1. tetragonal Sc3Ir2Zn [P4/mmm]: r2SCAN DOS at the Fermi level 0.28 per eV per atom
2. CePdCd [P-62m]: r2SCAN DOS at the Fermi level 0.88 per eV per atom
3. La4S2Br3 [P-3m1]: r2SCAN+rVV10 DOS at the Fermi level 0.52 per eV per atom
4. orthorhombic SrMgIn2 [Pnma]: r2SCAN DOS at the Fermi level 0.31 per eV per atom